Simulation summary

| crystal | space group | system | functional | mean EB(Ni 2p3/2) with the core hole included [eV] | range of Ni 2p3/2 core-level binding energies across sites [eV] |
|---|---|---|---|---|---|
| Ni2Pd3 | P4/m | element: Ni | r2SCAN, with a core hole | 851.49 | 0.00 |